First-principles data

With r2SCAN, we obtain for Ir₃CoTi₄ in I4/mmm, no. 139 a DOS(EF) (with SOC) of 0.67 per eV per atom and a cohesive energy Ec including the spin-orbit interaction of 6.11 eV/atom.